At the HSE06 level, a Si dangling bond (backed by two O and one Si) near the interface of SiO2 on Si(110) (1.4 Å into the amorphous SiO2 from interface 1, total charge 0, reaction: Si• + NH3 → Si-NH2 + H) (remark: one path at one site in one model; the released atom ends up bonded, not free; an end point may not be fully relaxed; the path dips below its end; not checked against measurements) shows an energy of the final state with respect to the neutral dangling bond plus free NH₃ of 0.01 eV.

According to r2SCAN+rVV10, threefold-coordinated Si atom bonded to two Si and one O, close to the interface of HfO₂/SiO₂ on Si(001) (0.6 Å into the Si from interface 1, the upper (001) face of Si against SiO2, total charge 0, reaction: Si• + NH3 → Si-NH2 + H) (remark: one path at one site in one model; the bonds that change differ from those named; the released atom ends up bonded, not free; may include a change elsewhere in the stack; the products have a lower arrangement; not checked against measurements) has an energy of the final state with respect to the neutral dangling bond plus free NH₃ of -0.71 eV.

At the HSE06 level, a Si dangling bond with two Ge back bonds and one O back bond near the interface between a HfO₂/SiO₂ stack and Si₀.₇₅Ge₀.₂₅(001) strained to the Si lattice constant (0.4 Å into the Si0.75Ge0.25 from interface 4, the lower (001) face of Si0.75Ge0.25 against SiO2, total charge 0, reaction: Si• + NH3 → Si-NH2 + H) (remark: one path at one site in one model; the bonds that change differ from those named; the end was held apart, and is no minimum; the released atom ends up bonded, not free; not checked against measurements) shows an energy of the final state with respect to the neutral dangling bond plus free NH₃ of 0.29 eV.

At the HISS level, a Si dangling bond (backed by three Si, a model of the Pb1 centre) near the interface of Si4O5N2 on Si(001) (1.0 Å into the Si from interface 2, total charge 0, reaction: Si• + NH3 → Si-NH2 + H) (remark: one path at one site in one model; the bonds that change differ from those named; the released atom ends up bonded, not free; not checked against measurements) shows an energy of the final state with respect to the neutral dangling bond plus free NH₃ of 0.64 eV.

At the r2SCAN+rVV10 level, a Si dangling bond back-bonded to three O atoms near the interface of SiO₂ on Si₀.₇₅Ge₀.₂₅(110) strained to Si (4.3 Å into the amorphous SiO2 from interface 2, total charge 0, reaction: Si• + NH3 → Si-NH2 + H) (remark: one path at one site in one model; the bonds that change differ from those named; an end point may not be fully relaxed; the products have a lower arrangement; not checked against measurements) shows an energy of the final state with respect to the neutral dangling bond plus free NH₃ of -0.41 eV.